compound, space group, theory, remark, DOS near EF (about ±0.4 eV) [states/eV per atom]
AgZn2GaO4 (silver zinc gallium oxide), "Fmm2, #42", DFT-PBEsol, doubtful: it relaxed to a cell whose proportions differ from the given one's by over 8%, 0.307